{"compound": "LaH2Br", "space_group": "R-3m", "method": "r²SCAN+D3(BJ)", "volume [Å³ per atom]": 18.5}
{"compound": "tin bismuth hafnium oxide SnBi2HfO6", "space_group": "R3", "method": "MACE-MPA-0 (machine-learned potential)", "remark": "without LO-TO splitting", "top optical phonon [cm⁻¹]": 570}
{"compound": "PbFCl-type YSF", "method": "DFT (r2SCAN)", "shear modulus (Hill average) [GPa]": 61.01, "Young's modulus (Hill average) [GPa]": 155.3, "elastic constant C11 [GPa]": 192.4, "elastic constant C12 [GPa]": 76.62, "elastic constant C13 [GPa]": 77.92}
{"compound": "Ti3CoPt2Si3", "space_group": "P3m1", "method": "rMS-RPBEl", "remark": "doubtful: it includes the strain energy of another functional's geometry", "energy of formation [eV per atom]": -0.45}
{"compound": "CO2", "space_group": "Cmce", "system": "P = 0.5 GPa", "method": "DFT (LDA)", "hole mass (harmonic mean over directions) [m_e]": 2.101}
{"compound": "Co4PdPt3 intermetallic", "space_group": "Cm", "system": "[100], [010] shear strain component = +0.75%", "method": "PBEsol+DMFT", "largest lasting moment of a d shell in the paramagnet [μB]": 1.411, "largest instantaneous moment of a d shell [μB]": 1.832, "mass enhancement of the quasiparticles": 2.948}
{"compound": "indium chromium nickel selenide InCr4NiSe8", "space_group": "F-43m", "system": "uniaxial [001] strain of +2.25%, laterally clamped", "method": "DFT (r2SCAN)", "mean distance to the nearest neighbour [Å]": 2.521, "shortest distance from In to its first shell of neighbours [Å]": 2.579, "longest distance from In to its first shell of neighbours [Å]": 2.579}
{"compound": "BeZnSiGeAs4", "space_group": "C2", "system": "I-4 ordering", "method": "DFT (r2SCAN)", "volume [Å³ per atom]": 20.7}
{"compound": "MgMnTeO6", "space_group": "P312", "system": "at 8 GPa", "method": "HSE06+BSE", "remark": "not the ground state", "binding energy of the lowest direct exciton [eV]": 1.544, "energy of the lowest bright exciton [eV]": 3.402, "refractive index at 589 nm with excitons": 2.208}
{"compound": "Ir4Pd5 intermetallic", "space_group": "I4/mmm", "method": "PBEsol+DMFT", "calculated band gap [eV]": 0.00}
{"compound": "barium tungsten oxide BaW2O6", "space_group": "P-31m", "method": "DFT (r2SCAN)", "reflectance at 589 nm [%]": 5.150, "refractive index at 589 nm": 1.587, "extinction coefficient at 589 nm": 0.019, "refractive index at 193 nm": 1.687, "extinction coefficient at 193 nm": 0.927}
{"compound": "Nd2Co2Al intermetallic", "space_group": "Immm", "system": "P = 10 GPa", "method": "DFT (PBEsol)", "spin polarisation near the Fermi level [%]": 75.56, "largest spin moment on one atom [μB]": 2.931}